[SCAN] Rh5Ti2Si (Pbam), neutral silicon-on-rhodium antisite (Si_Rh) (next to 6 Rh, 2 Si and 4 Ti), 32-atom host supercell, chemical potentials taken from the elemental phases (remark: doubtful: it includes the strain energy of another functional's geometry): ΔEf = 1.00 eV
[DFT-PBEsol] Pt8Ir(110) (I4/mmm), thickness t = 5.9 Å: WF = 5.76 eV
[DFT-PBEsol] ZnNiCoGe(110) (F-43m), thickness t = 6.0 Å: largest atomic spin magnetic moment = 0.214 μ_B
[PBEsol+DMFT] MoO2Cl2, hydrogen at the oxygen position (H_O) (site 2 of 2) in a sheet, site fraction 1/8: largest paramagnetic-state d-shell local moment at long times = 0.804 μ_B, largest instantaneous d-electron local moment = 1.714 μ_B
[mTASK] H3CdSBr3 (P1): calculated bandgap energy = 4.40 eV
[r²SCAN+rVV10] RuCr3(110) (P4/mmm), thickness t = 6.0 Å (remark: doubtful: it includes the strain energy of another functional's geometry): surface formation energy = 3.75 J m⁻²
[DFT-PBEsol] Al3IrRu2Sc3(10-10) (P-62m), thickness t = 17.6 Å: density of electronic states g(E) within roughly 0.2 eV on either side of the Fermi level = 0.567 states/eV per atom
[DFT-PBEsol] Ga2AuSe4 (P-42m), neutral vacant gold site (Va_Au), 28-atom supercell: density of electronic states g(E) within roughly 0.4 eV on either side of the Fermi level = 0.216 states/eV per atom
[HISS] In5Sr(100) (Cmmm), thickness t = 9.4 Å: density of electronic states g(E) within roughly 0.2 eV on either side of the Fermi level = 0.467 states/eV per atom
[DFT-HSE06] Mo2Cu3O9 (P-1): unit-cell edge length a = 7.365 Å, b-axis length = 8.060 Å, cell length c = 8.246 Å
[vdW-DF-cx] MoPdP2 (P6_3/mmc), neutral vacant phosphorus site (Va_P), 32-atom supercell: density of electronic states g(E) within roughly 0.4 eV on either side of the Fermi level = 0.403 states/eV per atom
[DFT-r2SCAN] ZrGeO4(010) (P2_1/c), thickness t = 4.7 Å: electron affinity = 4.34 eV
[DFT-HSE06] ZrYB4 (P6/mmm), neutral zirconium-on-yttrium antisite (Zr_Y), 24-atom host supercell, chemical potentials taken from the elemental phases (remark: doubtful: it includes the strain energy of another functional's geometry): ΔEf = -1.17 eV
[r²SCAN+D3(BJ)] ScBr3 (R-3), atomically thin sheet, 4 layers thick: electron affinity = 4.17 eV
[DFT-PBEsol] GaAg2SrGe (I4mm), neutral native germanium interstitial (Ge_i), 25-atom host supercell, chemical potentials taken from the elemental phases: ΔEf = 1.60 eV
[DFT-r2SCAN] Ge2SSe3 (Cm), As substituting for Se (site 3 of 3), 16.7% As: total magnetic moment per cell = 1 μ_B, largest atomic spin magnetic moment = 0.392 μ_B
[TASK] WBaN3(010) (C2/m), thickness t = 7.7 Å: electron affinity = 1.02 eV
[DFT-HSE06] IrTaO4(001) (C2/m), thickness t = 12.7 Å: calculated minimum direct energy gap = 1.853 eV
[DFT-r2SCAN] elpasolite UNaCs2Cl6: largest atomic spin magnetic moment = 2.907 μ_B
[MACE-MPA-0 (machine-learned potential)] RuMnScSi2 (I-4m2), neutral manganese-on-scandium antisite (Mn_Sc), 25-atom host supercell, chemical potentials taken from the elemental phases: ΔEf = 2.88 eV
[MACE-MPA-0 (machine-learned potential)] Au2SrBa3O (Immm): bulk modulus B = 32 GPa
[PET-OMat-S (machine-learned potential)] Mg2La8In (C2/m), (001) surface, 15.2 Å film: surface formation energy = 0.78 J m⁻²
[HSE06+D3(BJ)] Ga3InTe3S (P3m1), neutral native indium interstitial (In_i), 32-atom supercell: calculated widest DOS gap near the Fermi level EF = 0.802 eV, calculated gap between the highest occupied and lowest unoccupied levels = 0.000 eV
[WC] Au6SrGe (R-3m): calculated bandgap energy = 0.00 eV